First-principles data

When Na2LiRhH6 (Fm-3m) is calculated with r2SCAN, the theoretical largest spacing between adjacent energy levels near the Fermi level is 3.425 eV and the theoretical gap between the highest occupied and lowest unoccupied levels is 3.425 eV.

When Ge3Sn5 (I-42m) is calculated with r2SCAN, the cell volume per atom is 30.3 A^3/atom.

We ran HSE06 on an YbNi2Si2(100) slab (I4/mmm) (thickness t = 3.9 Å) and found that its workfunction is 4.02 eV.

When the (100) surface of Ga2Al3O8 (C2/m) (4.5 Å film) is calculated with HSE06, the theoretical bandgap is 0.00 eV.